Simulation summary

ordered Hf0.5Ti0.5Zr2Ga2 (space group P4/m)
functional: HSE06 hybrid DFT
remark: doubtful: a missing or small moment may come from starting with too little spin, or none
energy of mixing from HfZr2Ga2 and TiZr2Ga2 in the P4/mbm structure: -4.612 meV/atom